DFT results

molecular O2 interstitial defect in a-InGaZnO4 cooled at a rate of 270 K ps⁻¹, site adjoining a void, optimized at q = 0 to O2 of spin multiplicity 3, one O with a 2.57 Å bond to In, the other with no M–O bond by HISS (remark: a learned potential made the glass; not checked against measurements, and a related check on crystals missed; one site in one model) -> correlation energy U 0.64 eV
interstitial Cl atom beneath the tetragonal WSi2(112) surface with Si termination, 1.2 Cl nm⁻², minimum-energy site for 2.15 Å ≤ depth ≤ 4.3 Å by rev-vdW-DF2 (remark: metastable, as a structure with a displaced host atom lies lower) -> smallest of the three chlorine vibration frequencies in the rigid-lattice approximation 270 cm-1, middle of three vibrational eigenfrequencies with only the Cl atom free to move 369 cm-1, highest of the three Cl normal-mode frequencies in a rigid host 480 cm-1
dried amorphous SiO2, with strained, exposed Si and 1.4 free OH per nm², reaction MoO2Cl2 → MoO2Cl2* (in which the surface's O-Si bond parts) at a full inhibitor layer of (dimethylamino)trimethylsilane (bound by SiMe3(NMe2) → SiC3H9* + C2H6N*; 0.7 per nm²), 1.45 nm² cell by rev-vdW-DF2//r²SCAN+rVV10 (remark: not checked against measurements; one patch of a glass that a learned potential made; the slab has a lower form) -> final-state energy with products adsorbed, relative to reactants at infinite separation -1.37 eV
NH2/NH-terminated amorphous Si3N4 (4.3 NH2/nm², 4.3 NH/nm²), reaction [C2H3O2]* + Hf(NO3)4 → NO3* + [C2H3O2]Hf(NO3)3 at a full inhibitor layer of acetic acid (bound by AcOH + NH2* → C2H3O2* + NH3; 4.3 per nm²), less one molecule per cell,, 1.16 nm² supercell, gas pressure 10 Pa by transition-state theory on r²SCAN+rVV10 (remark: not checked against measurements; from a constrained structure, not a true saddle; its edge-sharing tetrahedra may be unusually reactive; one patch of a glass that a learned potential made; the slab has a lower form; with estimated vibrations) -> log₁₀ of the net reaction rate per surface site (s⁻¹) at 150 °C, side reactions ignored -13.6, log₁₀ of the net reaction rate per surface site (s⁻¹) at 250 °C, side reactions ignored -10.9, log₁₀ of the net reaction rate per surface site (s⁻¹) at 350 °C, side reactions ignored -9.7
Si-O bond breaking by OH⁻ in the water-solvated Si(CH3)2(OH)-OSiH3 cluster model of a low-permittivity organosilicate, 3 additional explicit water molecules, 1 M etchant, associative mechanism by LC-ωPBE-D3(BJ)/SMD//B3LYP-D4 (remark: this method missed its lab check) -> ΔG of the reactant complex vs. separated reactants (25 °C) 0.1 kJ mol⁻¹, Gibbs energy of activation Δ‡G for TS1 measured from the isolated reactants (formation of the Si-O bond, 25 °C) 67.0 kJ mol⁻¹, free energy of the adduct intermediate relative to the isolated reactants at 25 °C 56.3 kJ mol⁻¹, relative free energy of TS2 at 25 °C (Si-O cleavage, separated reactants taken as zero) 64.0 kJ mol⁻¹, relative Gibbs energy of the post-reaction complex (25 °C, separated reactants as zero) 2.6 kJ mol⁻¹
GaAs, substitutional W on the Ga site (W_Ga), charge state +1, 2 unpaired electrons, free-carrier scattering neglected, defect concentration 1 × 10²⁰ cm⁻³ by HSE06 (partly with r²SCAN force constants) + T-matrix and Boltzmann transport (remark: the same calculation in r2SCAN missed its lab check on dopants that give free carriers; the defect's scattering is probably a little low; leaves out scattering by the defect's spin or reorientation) -> phonon thermal conductivity at 200 K 36.6 W/(m K), phonon thermal conductivity at 400 K 21.1 W/(m K), phonon thermal conductivity at 600 K 14.9 W/(m K)
amorphous In-Zn oxide (In:Zn = 1:1), O atom (neighbours Zn at 1.88 Å (which has 4 O), Zn at 2.02 Å (4 O), In at 2.06 Å (5 O), Zn at 2.25 Å (5 O)), defect-free, quenched sample 4, 1 eV broadening, energy scale calibrated to ZnO's measured peak by LAK with a full core hole on r²SCAN geometries (remark: not checked against measurements; a learned potential made the glass) -> oxygen K-edge photoabsorption cross section at peak 1 of 4 0.88 Mb, O K-edge absorption cross section at the 2nd of 4 peaks 0.82 Mb, maximum cross-section of the 3rd of 4 peaks in the O K-edge absorption spectrum 0.83 Mb, maximum cross-section of the 4th of 4 peaks in the O K-edge absorption spectrum 0.41 Mb
clean Ru(0001) surface, reaction C5H7O2* + H2 → Hacac + H* at a full inhibitor layer of acetylacetone (enol) (bound by Hacac → C5H7O2* + ½ H2; 2.5 per nm²), cell footprint 1.57 nm² by RPBE//r²SCAN+rVV10 (remark: r2SCAN+rVV10 missed its lab check on layers' densities and losses) -> transition-state energy relative to the separated reactants 0.42 eV, highest barrier measured from an on-path minimum 0.60 eV, final-state energy with products adsorbed, relative to reactants at infinite separation 0.30 eV, reaction energy between isolated reactants and isolated products -0.66 eV, overall energy change from isolated reactants to isolated products (with annealing of the surface) -1.01 eV, E_des of the gaseous product -0.96 eV
one additional Cl atom incorporated in an amorphous Ti35Si22N43 matrix, in one cell, at the highest saddle of the easiest endless path, with nearby atoms Ti 2.28, Si 2.48, Ti 2.53, N 2.55, N 2.60, Ti 2.63, Ti 2.68 Å away, without zero-point energy by r2SCAN (remark: not checked against measurements; the glass itself settled at a site, which makes this unsure; a most stable site has a host atom moved to another place, and a lower one may have been missed; for H in metallic glasses such barriers are mostly above the measured ones; a learned potential made the glass) -> activation energy for diffusion 4.83 eV
BeO (P63mc, #186), 1/3[1-100](0001) slip, glide set, ε_xx = ε_yy = +2% with z along the slip-plane normal by HSE06 on r²SCAN geometries (remark: not checked against measurements) -> unstable stacking-fault energy, relaxed only along the normal 1465 mJ/m², generalized stacking fault energy (GSFE) at the end of the slip path, relaxed only normal to the fault plane 114 mJ/m²
bare RuAl(110), Cl atom (bonded to Hf, and to Ru of the surface; one of 4 alike) of intact adsorbed HfCl4, coverage 1.00 per nm² by r²SCAN ΔSCF on r²SCAN+rVV10 geometries (remark: not checked against measurements; at best metastable, as a reacted form is lower) -> Cl 2p3/2 CLS vs. Hf-bonded Cl in gas-phase HfCl4 (WF of the adsorbate-free surface added) -2.68 eV, Cl 2p3/2 CLS in the initial-state approximation, relative to Cl bonded to Hf in gas-phase HfCl4, after addition of the adsorbate-free slab's work function -0.15 eV, final-state term of ΔBE(Cl 2p3/2) vs. Cl bonded to Hf in gas-phase HfCl4, after adding the work function Φ of the adsorbate-free surface -2.53 eV
gas-phase dissociative ionization e⁻ + toluene → Ph + CH3⁺ + 2 e⁻ by B2GP-PLYP-D3(BJ)//ωB97X-D3(BJ) (remark: this method's mean absolute error is over its lab check's limit) -> thermodynamic threshold (T = 0 K) 14.12 eV
single Li atom on free-standing ML 1H-MoSe2 with a pair of nearest-neighbour vacant Se columns by rev-vdW-DF2 on r²SCAN+rVV10 geometries (remark: not checked against measurements; assumes that the spin changes freely) -> energy barrier for passing through the monolayer from the landing site 1.41 eV
second transition state in the aqueous oxidation of the Si-H bond of Si(OSiH3)(SiH3)2-H (a cluster model of silicon's native oxide) by H2O2, 3 further explicit waters, etchant at 1 mol/L, multistep oxidation; at this point: H-O forms, Si-H breaks, O-O breaks and H transfer by B3LYP-D4/C-PCM -> interatomic distance r(Si-H) for the bond to the departing group 1.603 Å, magnitude of the unstable-mode frequency 567 cm-1
C2H5* decomposition to CH3* + CH2* on an Si-terminated PtSi(011) slab with axes labelled so that b < a < c by RPBE//rev-vdW-DF2 (remark: not checked against measurements) -> reaction energy for separately adsorbed reactants and products 0.39 eV
beta-Ga2O3 (C2/m, #12), substitutional F on the O site (F_O), threefold-coordinated O site with two octahedral Ga neighbors, charge state +1, free-carrier scattering neglected, directionally averaged by r²SCAN + T-matrix and Boltzmann transport (remark: this method missed its lab check on dopants that give free carriers; the defect's scattering is probably a little low) -> phonon thermal conductivity at room temperature and a defect density of 1 × 10¹⁷ cm⁻³ 18.7 W/(m K), lattice thermal conductivity at room temperature for a defect concentration of 1 × 10¹⁸ cm⁻³ 18.7 W/(m K), κ_lat(300 K) at a defect concentration of 1×10¹⁹ cm⁻³ 18.6 W/(m K), lattice thermal conductivity κ_L (300 K, 1e20 defects/cm³) 17.6 W/(m K), phononic thermal conductivity at room temperature with 1 × 10²¹ defects per cubic centimetre 13.3 W/(m K)
SrPtSb (P-6m2, #187), r2SCAN-relaxed structure by HSE06 (remark: without dispersion, so weakly bound layers or chains may lie too far apart) -> ρλ along the a axis at constant λ 13.6 ×10⁻¹⁶ Ω m², ρλ along the c axis at constant λ 27.4 ×10⁻¹⁶ Ω m², ρ×λ figure of merit (constant mean free path, from the isotropic average of the conductivity tensor) 16.3 ×10⁻¹⁶ Ω m²
InP, interstitial F (F_i), defect charge -1, concentration 1e20 cm⁻³, carrier-phonon scattering not included by HSE06 (partly with r²SCAN force constants) + T-matrix and Boltzmann transport (remark: the same calculation in r2SCAN missed its lab check on dopants that give free carriers; the defect's scattering is probably a little low) -> phonon thermal conductivity at 200 K 55.0 W/(m K), phonon thermal conductivity at 400 K 30.2 W/(m K), phonon thermal conductivity at 600 K 20.3 W/(m K)
the hcp Ru(0001) / Al3-terminated C15 Al2La(111) junction, listed from the bottom up, matched at 13:3 surface cells, strained by up to 1.1%, each crystal's close-packed rows turned from the last one's by 16° by RPBE (remark: the same calculation in r2SCAN missed its lab check; an idealized interface) -> work of adhesion between bottom Ru and top Al2La 3.12 J m-2
tetragonal SrTiO3 (I4/mcm), vacancy of Ti, charge -1, spin 1/2, about C1 symmetry, nucleus: O with 1 O at 1.32 Å and 2 Sr at 2.49 to 2.50 Å, part of the defect and with the most spin by DD-PBE0 on HSE06 geometries (remark: this charge is never the stable one; the state is in doubt; some of the distortion may be the host's own) -> a_iso(¹⁷O) -39.5 MHz, electron–nuclear dipolar coupling constant T for ¹⁷O (A∥ = A_iso + 2T) -87.2 MHz, quadrupolar coupling constant χ of oxygen-17 16.0 MHz, N↑ − N↓ in the atom's Voronoi cell 0.506 electrons
ZnSe (F-43m, #216), 1/2[1-10](111) slip, shuffle set, free-hole concentration of 10×10²⁰ cm⁻³ by PBEsol on r²SCAN geometries (remark: not checked against measurements) -> unstable stacking-fault energy, relaxed only along the normal 777 mJ/m²
3C-SiC, substitutional Zn on the C site (Zn_C), charge state +1, 3 unpaired electrons, free-carrier scattering neglected, defect concentration 1 × 10²⁰ cm⁻³ by HSE06 (partly with r²SCAN force constants) + T-matrix and Boltzmann transport (remark: the same calculation in r2SCAN missed its lab check on dopants that give free carriers; leaves out scattering by the defect's spin or reorientation; from a small supercell, whose images affect the defect strongly) -> average inverse relaxation time for phonon-defect scattering at 2 THz (mass term only) 0.27 ns⁻¹, average inverse relaxation time for phonon-defect scattering at 3 THz (mass term only) 1.7 ns⁻¹, average inverse relaxation time for phonon-defect scattering at 4 THz (mass term only) 7.8 ns⁻¹, average inverse relaxation time for phonon-defect scattering at 6 THz (mass term only) 120 ns⁻¹, average inverse relaxation time for phonon-defect scattering at 8 THz (mass term only) 120 ns⁻¹, average inverse relaxation time for phonon-defect scattering at 12 THz (mass term only) 53 ns⁻¹
aqueous species Ge(C2H4NO2)(OH)4⁻, octahedral, singlet, ligand bound by 1 amine N and 1 carboxyl O; ligand, in any protonation state: glycinate by ωB97M-V/SMD//B3LYP-D4 with no outer waters -> ε_HOMO -10.056 eV, LUMO level (possibly a diffuse orbital) 0.786 eV, continuum solvation energy -328.8 kJ mol⁻¹, dipole moment (origin at the center of mass) 9.99 D
amorphous In-Zn mixed oxide with a molar In-to-Zn ratio of 1:3, O atom (bonded to 4 Zn; 3.13 Å from the defect) at an O vacancy holding one H (charge -1; as H on metal; the missing O was bonded to 1 In and 3 Zn; nearest metals In at 1.4 Å, Zn at 1.8 Å, Zn at 2.1 Å, Zn at 2.7 Å and Zn at 3.3 Å) by r2SCAN (remark: such values missed their lab check; a learned potential made the glass; it may ionize in a larger cell; metals trap two of the electrons, and in HSE06 such forms are almost never as stable as charge +1) -> electric quadrupole coupling constant C_Q of the O-17 nucleus -2.21 MHz, EFG tensor asymmetry 0.18